First-principles data

Compound	System	Method	Remark	Result
oxygen vacancy (V_O) close to the interface between amorphous SiO2 and amorphous InGaZnO4 (model 2)	1.8 Å into the amorphous SiO2 from interface 1, total charge 0, reaction: Si-Si + HCl → Si-Cl + H-Si	HISS	one path at one site in one model; may include a change elsewhere in the stack; not checked against measurements	forward barrier 0.45 eV; reverse barrier 4.02 eV; reaction energy (final less initial state) -3.57 eV
SiO2/Si(001) interface	Si dangling bond (backed by three Si, a centre of the Pb family) near the interface, 0.9 Å into the Si from interface 1, total charge +1, reaction: Si-H + H on an anion → bare Si + H2	HISS	one path at one site in one model; the H2 is bound to the site; may include a change elsewhere in the stack; the reactants have a lower arrangement; the same calculation in HSE06 missed its lab check	forward barrier 1.14 eV; reaction energy (final less initial state) 0.57 eV